CsKAgSb (Ama2) was studied in HSE06 with spin-orbit coupling, where its theoretical band gap equals 1.8 eV.

Within r2SCAN+U, sodium tetrafluoroferrate (I4₁md) is found to have a largest altermagnetic splitting of 0.28 eV, a mean altermagnetic splitting of 0.046 eV and a lead of the best altermagnetic order over the best other of 18.4 meV per magnetic atom.

Within HSE, LiCu₃SeS (P2₁) is found to have a theoretical least direct gap of 1.54 eV.

CuMnF₄ (Pc) was studied in r2SCAN+U, where its density equals 4.42 g/cm³ and its energy above competing phases equals 14 meV/atom.

TlMn3GaO8 (R-3m) was studied in r2SCAN+rVV10, where its shear modulus equals 34 GPa and its Young's modulus equals 88 GPa.

Within r2SCAN+U, SrCaVO4 (P4/nmm) is found to have a formation energy of -3.0 eV per atom.

Within r²SCAN, Rh₂B (Pnma) is found to have a volume of 11 Å³ per atom.

CsPbLaF₆ (Cmcm) was studied in GGA-PBE, where its formation energy equals -3.2 eV per atom.

LuAgTe₂ (P2/m) was studied in HSE, where its theoretical least direct gap equals 1.70 eV.

Within r²SCAN, Rb₂Mn₃Se₄ (Ibam) is found to have a largest atomic moment of 4.22 μB, a magnetisation of 0.00 T and a lead of parallel spins over the best other order of -247 meV per magnetic atom.

Within r2SCANh, Cu2MgSe2 (P-3m1) is found to have a volume of 18 Å³ per atom.

Nb₆Ni₈Be₁₅ (Fm-3m) was studied in r²SCAN, where its density equals 6.37 g/cm³, its energy above competing phases equals -62 meV/atom, its cohesive energy equals 4.98 eV/atom and its states at Fermi level equals 0.39 per eV per atom.

Rh₃B (P6₃22) was studied in r²SCAN, where its magnetic moment equals 0.0 μB per atom.

silver metavanadate (I-4m2) was studied in GGA-PBE, where its formation energy equals -1.7 eV per atom.

Within GGA-PBE, Np3Ru2Hg (P4/mmm) is found to have a volume of 21 Å³ per atom.

Li₃ScO₂(N₃)₂ (C2/m) was studied in r²SCAN, where its formation energy equals -1.2 eV per atom.